Simulation summary

The vacancy-N pair (v$_{\mathrm{Si}}$–N$_{\mathrm{C}}$) in 4H-silicon carbide (4H polytype, charge 0, spin 3/2, on the hexagonal site of C and the quasi-cubic site of Si, about Cs symmetry, nucleus: C with 4 Si at 1.87 to 1.90 Å, 2.9 Å from the atom with the most spin, mean of 2 alike) was studied in HSE06 (remark: a state with opposed spins is lower; not HSE06's ground state), where its principal ¹³C hyperfine coupling constant of smallest magnitude equals 4.82 MHz, its A(¹³C) principal value (second largest in magnitude) equals 4.91 MHz, its largest-magnitude principal component of the carbon-13 HFC tensor equals 10.4 MHz and its core spin-polarisation contribution to the ¹³C Fermi contact term equals -1.82 MHz.